Calculated properties

harmonic transition-state theory on rev-vdW-DF2 predicts that Zr(CH₃C(CH₂)CH₃)I3_ads → ZrI₃_ads + CH₃C(CH₂)CH₃_ads on Al-terminated D023-ZrAl₃(110) (remark: this method missed its lab check on barriers; only an estimate, as no saddle converged) has a log10 k_fwd (s⁻¹) at 200 °C of 3.9, a log10 k_fwd (s⁻¹) at 300 °C of 5.8, a log10 k_fwd (s⁻¹) at 400 °C of 7.2 and a log10 k_b (s⁻¹ per site, unit coverages) at 300 °C of 7.4.